DFT results

We ran r²SCAN on HSE06 geometries on the complex formed by an Al-site vacancy and a N atom occupying an O lattice site in theta-aluminum(III) oxide (charge -3, spin 1/2, on the Al site with 4 O at a mean 1.77 Å and the O site with 3 Al at a mean 1.83 Å, about Cs symmetry, nucleus: Al with 6 O at 1.80 to 2.08 Å, part of the defect, 6.52 Å from the atom with the most spin) and found that its quadrupole coupling eQVzz/h of ²⁷Al is -11.8 MHz and its net spin on the atom (in its Voronoi cell) is 0.000 electrons.
We ran r²SCAN on HSE06 geometries on the complex formed by a Zr atom occupying an Al lattice site and a Sc atom occupying an Al lattice site in aluminium nitride (charge -1, spin 1, about Cs symmetry, nucleus: Al with 4 N at 1.83 to 1.90 Å, 3.24 Å from the atom with the most spin, mean of 2 alike) (remark: the sign means little, as η is near 1) and found that its quadrupole coupling eQVzz/h of ²⁷Al is -2.93 MHz.